{"formula": "Si–O bond cleavage in Si(OH)₂F-OSiH₃ (a cluster model of SiO₂) by HF in aqueous solution", "case": "6 additional explicit water molecules, 1 M etchant, associative pathway, not the lowest path found", "xc": "r²SCAN-D4/SMD//B3LYP-D4", "remark": "this method missed its lab check", "Gibbs energy barrier at 25 °C (largest rise from the reactants or any minimum reached first) [kJ/mol]": 35.6}
{"formula": "hcp-Ru Σ7 (0001) twist GB with Sn at the boundary", "case": "substituted for Ru, areal solute concentration 2.26 atoms/nm²", "xc": "r²SCAN + Landauer transport", "remark": "this method missed its lab check on pure metals' clean boundaries; the solute changed the boundary's structure; may not be converged", "specific resistance added to the clean boundary's [fΩ m²]": 0.312, "specific resistance [fΩ m²]": 0.939, "mean electron reflection probability [%]": 61.3, "Landauer conductance per area [×10¹⁵ S/m²]": 0.6527}